{"compound": "SrSeO3", "space_group": "P21/m", "method": "G0W0@r2SCAN", "theoretical excess of the least direct gap over the band gap by G0W0, before the exciton [eV]": 0.00}